When a (001) slab of Ti3V2N4 (C2/m, No. 12) (12.4 Å thick layer) is calculated with HSE06, the DOS within ~0.2 eV of EF is 0.329 states/eV per atom.

We ran PBEsol on the (11-20) surface of Sc4GaC2Bi (P-6m2) (6.7 Å film) and found that its DOS within ~0.2 eV of EF is 0.381 states/eV per atom.